Computed values

formula & symmetry & method & remark & formation energy [eV/atom] \\
\hline
silver gold iodide (AgAuI$_2$) & C2/m, no. 12 & PBEsol & - & -0.19 \\
intermetallic RuCo$_3$Al$_4$ & P4/mmm, no. 123 & HSE06 & - & -0.55 \\
Sb$_2$CrO$_2$S$_3$ & I4/mmm, no. 139 & r2SCAN & - & -0.77 \\
Y2HfP3 & I4/mmm & revTPSS & - & -1.56 \\
As$_{2}$BrCa$_{4}$I & No. 166 & AM05 & doubtful: it includes the strain energy of another functional's geometry & -1.48 \\
Sn3GeSi6 & R3m & optB88-vdW & - & 0.16 \\
intermetallic V$_3$Ag$_4$ & P6/mmm, no. 191 & OFR2 & - & 0.30 \\
intermetallic Mg$_3$Zr & P4/mmm, no. 123 & PET-OMAD-S (machine-learned potential) & - & 0.04 \\
intermetallic Ti$_3$Zn$_2$Ga & P$\bar{3}$m1, no. 164 & BEEF-vdW & - & -0.25 \\
Au3NbSeS2Te & Cm & revTPSS & doubtful: it includes the strain energy of another functional's geometry & -0.23 \\
SnGe$_3$Si$_8$ & P3m1, no. 156 & PBEsol & - & 0.06 \\
Sr2ScSbO6 & C2/m & MACE-MPA-0 (machine-learned potential) & - & -2.86 \\
ThLaSe$_4$Cl$_4$ & C2, no. 5 & r2SCAN+D3(BJ) & - & -1.86 \\
PbPtO4 & I41md & HSE06 & - & -0.60 \\
CaPdZnGa & R3m & PBEsol & - & -0.53 \\
lead fluoride (PbF$_3$) & Fm$\bar{3}$m, no. 225 & r2SCAN & - & -2.28 \\
lithium yttrium rhodium arsenide (LiYRhAs) & F$\bar{4}$3m, no. 216 & TM & - & -0.79 \\
intermetallic Sc$_3$Au & Pm$\bar{3}$n, no. 223 & WC & doubtful: it includes the strain energy of another functional's geometry & -0.37 \\
intermetallic SrYAl$_3$Ga & R3m, no. 160 & SevenNet-l3i5 (machine-learned potential) & - & -0.41 \\
Al$_3$BN$_2$P$_2$ & P$\bar{4}$m2, no. 115 & OFR2 & - & -0.84 \\
Sr2IrPdN2 & Pmmm & optB88-vdW & doubtful: it includes the strain energy of another functional's geometry & -0.73 \\
ZrMoSiGe & Pmm2 & PET-OMAD-S (machine-learned potential) & doubtful: it relaxed to a cell whose proportions differ from the given one's by over 8% & -0.39 \\
intermetallic Co$_3$TlAl$_2$ & P4/mmm, no. 123 & PET-OMat-S (machine-learned potential) & - & -0.15 \\
tin cadmium sulfide (SnCdS$_2$) & Pmmm, no. 47 & optB88-vdW & doubtful: it includes the strain energy of another functional's geometry & -0.68 \\